{"formula": "Au7AgSn2Sb2", "sg": "C2/m", "case": "neutral Sb vacancy, 24-atom cell", "xc": "BEEF-vdW", "density of states within about 0.4 eV of the Fermi energy [states/eV per atom]": 0.380}
{"formula": "CoNi2AgAl4", "sg": "P4/mmm", "xc": "BEEF-vdW", "density of states within about 0.4 eV of the Fermi energy [states/eV per atom]": 0.440, "spin polarization around the Fermi energy [%]": -14.16, "highest spin moment of any atom [μ_B]": 0.612}
{"formula": "tetragonal Mg-Ti-Zn compound MgTiZn2", "sg": "P4/mmm", "case": "neutral Ti-on-Zn antisite defect, 32-atom cell", "xc": "BLYP", "density of states within about 0.4 eV of the Fermi energy [states/eV per atom]": 0.702}
{"formula": "trigonal Sn3Sb2Se6", "sg": "P-31m", "xc": "MS-B86bl", "remark": "doubtful", "density of states within about 0.4 eV of the Fermi energy [states/eV per atom]": 0.138}
{"formula": "tetragonal Sr-Au-Zn-Sn compound Sr2Au3Zn4Sn", "sg": "P-4m2", "xc": "r2SCAN+D3(BJ)-ATM", "density of states within about 0.4 eV of the Fermi energy [states/eV per atom]": 0.407}
{"formula": "purple plague (AuAl2)", "sg": "Fm-3m", "case": "Cd at the Al position, 1 in 16", "xc": "rSCAN", "density of states within about 0.4 eV of the Fermi energy [states/eV per atom]": 0.291}
{"formula": "rhombohedral Nb3CN2", "sg": "R32", "case": "neutral N-on-C antisite defect, 48-atom cell", "xc": "r2SCAN+rVV10", "density of states within about 0.4 eV of the Fermi energy [states/eV per atom]": 0.338}
{"formula": "C15 TaV2", "sg": "Fd-3m", "case": "Ga at the vanadium position, 1 in 16", "xc": "DFT (r2SCAN)", "density of states within about 0.4 eV of the Fermi energy [states/eV per atom]": 0.931}
{"formula": "trigonal Pd-In compound Pd2In3", "sg": "P-3m1", "xc": "optB88-vdW", "remark": "doubtful", "density of states within about 0.4 eV of the Fermi energy [states/eV per atom]": 0.336}
{"formula": "tetragonal Nb-Ir-Rh compound NbIr2Rh", "sg": "P4/mmm", "case": "Mo at the Nb position, 1 in 8", "xc": "OFR2", "density of states within about 0.4 eV of the Fermi energy [states/eV per atom]": 0.482}
{"formula": "hexagonal Ba-Mg-Au compound BaMgAu", "sg": "P-6m2", "case": "neutral Au-on-Mg antisite defect, 24-atom cell", "xc": "r2SCAN+D4", "density of states within about 0.4 eV of the Fermi energy [states/eV per atom]": 0.687}
{"formula": "cubic Tb-Ni-Au compound TbNi4Au", "sg": "F-43m", "case": "neutral Ni-on-Au antisite defect, 24-atom cell", "xc": "hybrid DFT (HSE06)", "density of states within about 0.4 eV of the Fermi energy [states/eV per atom]": 0.344, "spin polarization around the Fermi energy [%]": -47.49, "total spin magnetic moment of the cell [μ_B]": 31.35, "highest spin moment of any atom [μ_B]": 5.903}
{"formula": "tetragonal Fe-Co-Ni compound Fe5Co4Ni", "sg": "P4/m", "case": "neutral Ni-on-Co antisite defect, 30-atom cell", "xc": "SOGGA", "density of states within about 0.4 eV of the Fermi energy [states/eV per atom]": 0.989, "spin polarization around the Fermi energy [%]": -67.89, "total spin magnetic moment of the cell [μ_B]": 62.77, "highest spin moment of any atom [μ_B]": 2.708}
{"formula": "trigonal yttrium aluminum nitride Y9Al3N2", "sg": "P-3m1", "case": "neutral Al-on-N antisite defect, 28-atom cell", "xc": "r2SCAN+SOC", "density of states within about 0.4 eV of the Fermi energy [states/eV per atom]": 0.650}
{"formula": "Ca2Pd4Ga3Sb", "sg": "P-4m2", "xc": "DFT-PBEsol", "density of states within about 0.4 eV of the Fermi energy [states/eV per atom]": 0.472}
{"formula": "tetragonal Ni-Au-Cu compound NiAu4Cu2", "sg": "I4/mmm", "case": "Cd at the Au position, 6.25% Cd", "xc": "DFT-PBEsol", "density of states within about 0.4 eV of the Fermi energy [states/eV per atom]": 0.465}
{"formula": "hexagonal ordered Sn0.5Ge0.25Si0.25", "sg": "P6_3mc", "case": "neutral Ge-on-Si antisite defect, 32-atom cell", "xc": "DFT-PBEsol", "density of states within about 0.4 eV of the Fermi energy [states/eV per atom]": 0.240}
{"formula": "B2 MnPd", "case": "Ag at the Mn position, 12.5% Ag", "xc": "DFT-PBEsol", "remark": "not the ground state", "density of states within about 0.4 eV of the Fermi energy [states/eV per atom]": 0.522, "spin polarization around the Fermi energy [%]": -28.88, "total spin magnetic moment of the cell [μ_B]": 30.86, "highest spin moment of any atom [μ_B]": 4.020}
{"formula": "tetragonal YCo2SiP", "sg": "I4mm", "xc": "MS-B86bl", "density of states within about 0.4 eV of the Fermi energy [states/eV per atom]": 0.532, "spin polarization around the Fermi energy [%]": 32.40, "highest spin moment of any atom [μ_B]": 0.385}
{"formula": "hexagonal Mn-Fe compound MnFe", "sg": "P-6m2", "case": "Al at the Fe position, 1 in 18", "xc": "BEEF-vdW", "density of states within about 0.4 eV of the Fermi energy [states/eV per atom]": 1.324}
{"formula": "monoclinic ordered TiTaGe1.5Si2.5", "sg": "C2", "case": "neutral Si vacancy defect (next to 1 Ge, 4 Si, 3 Ta and 2 Ti), 24-atom cell", "xc": "MS1", "density of states within about 0.4 eV of the Fermi energy [states/eV per atom]": 0.392}
{"formula": "Ge4Si11C", "sg": "Cm", "case": "neutral Si vacancy (site 5 of 11), 32-atom cell", "xc": "DFT (r2SCAN)", "density of states within about 0.4 eV of the Fermi energy [states/eV per atom]": 0.154}
{"formula": "triclinic NbMoS2Se2", "sg": "P-1", "xc": "DFT (r2SCAN)", "density of states within about 0.4 eV of the Fermi energy [states/eV per atom]": 0.516}
{"formula": "cubic ordered YSe0.75S0.25", "sg": "Pm-3m", "case": "La at the Y position (next to 6 Se), 1 in 16", "xc": "DFT (r2SCAN)", "remark": "doubtful: the average over energy may be far from the value at the Fermi level itself, and can even change the other way", "density of states within about 0.4 eV of the Fermi energy [states/eV per atom]": 0.494}
{"formula": "orthorhombic aluminum germanide Al5Ge", "sg": "Cmmm", "xc": "optB86b-vdW", "density of states within about 0.4 eV of the Fermi energy [states/eV per atom]": 0.405}
{"formula": "Sc5RhAu4", "sg": "P4/mmm", "case": "neutral Au vacancy (14-fold site), 40-atom cell", "xc": "rMS-RPBEl", "density of states within about 0.4 eV of the Fermi energy [states/eV per atom]": 0.672}
{"formula": "hexagonal titanium cobalt phosphide TiCo6P4", "sg": "P-6m2", "xc": "r2SCAN+rVV10", "density of states within about 0.4 eV of the Fermi energy [states/eV per atom]": 0.752}
{"formula": "tetragonal ordered MoGe0.75Si1.25", "sg": "P4mm", "case": "Ta at the Mo position (site 4 of 4), 1 in 16", "xc": "OFR2", "density of states within about 0.4 eV of the Fermi energy [states/eV per atom]": 0.195}
{"formula": "tetragonal lanthanum copper bismuth oxide La3Cu2BiO8", "sg": "P4mm", "xc": "TASK", "remark": "doubtful: the average over energy may be far from the value at the Fermi level itself, and can even change the other way", "density of states within about 0.4 eV of the Fermi energy [states/eV per atom]": 0.155}
{"formula": "Zr3Ti2NbSn2Pb", "sg": "Amm2", "xc": "DFT-PBEsol", "density of states within about 0.4 eV of the Fermi energy [states/eV per atom]": 0.724, "Zr3Ti3Sn2Pb–Zr3Nb3Sn2Pb mixing energy (P-62m endmembers as reference) [meV atom⁻¹]": -18.11}
{"formula": "tetragonal Ag-Cu-Zn compound AgCu3Zn4", "sg": "P4/mmm", "case": "Ga at the Cu position (site 3 of 3), 1 in 12", "xc": "HISS", "density of states within about 0.4 eV of the Fermi energy [states/eV per atom]": 0.205}
{"formula": "NaCrF6", "sg": "Fm-3m", "case": "Ca substituting for Na, 1 in 4", "xc": "DFT-PBEsol", "remark": "doubtful: the average over energy may be far from the value at the Fermi level itself, and can even change the other way", "density of states within about 0.4 eV of the Fermi energy [states/eV per atom]": 0.495}